Simulation summary

RbMg4Sb3 [P4/mmm], at 4 GPa by vdW-DF2 → V/N 29.1 Å³ per atom
MgCuAl [I4mm] by MS-B86bl → V/N 16.0 Å³ per atom